SnMg$_{2}$GeO$_{6}$ (space group R3, #146) by LDA => hole effective mass m$_{h}$* harmonically averaged over directions 1.855 m_e